First-principles data

Within the study of a defect in HSE06 (with r2SCAN's lattice and size correction), a H interstitial in Li₄MgGa₂SnO₈ (P4₃, No. 78) is found to have a formation energy of interstitial H⁺ at the valence-band top, from H2 gas, by HSE06 of -2.38 eV. A H interstitial in HfTa₂O₃(PO₄)₂F₂ (Pc, No. 7) was studied in the study of a defect in HSE06 (with r2SCAN+rVV10's lattice and size correction), where its formation energy of interstitial H⁺ at the valence-band top, from H2 gas, by HSE06 equals -2.60 eV.